Calculated properties

hybrid DFT (HSE06) predicts that cubic PtPdAl$_{2}$ in Fm$\bar{3}$m, No. 225 (remark: doubtful: it includes the strain energy of another functional's geometry) has an energy of formation of -1.11 eV per atom.